First-principles data

Ti2SnS3Se3 (space group P3m1, #156), ε_[1-100] = -0.5%, uniaxial by r²SCAN+rVV10 => mean transverse strain ε_trans 0.127 %
Sc3Ni4Zn2 (space group C2/m, #12), in the unit cell of Sc3Pd4Zn2 by HSE06 hybrid DFT => calculated electronic band gap 0.0 eV
Sc2GeTe (space group P3m1) by LAK => DOS within ~0.2 eV of EF 0.439 states/eV per atom
SrCrO2 (space group P4/mmm) by optPBE-vdW => largest atomic spin magnetic moment 3.051 μ_B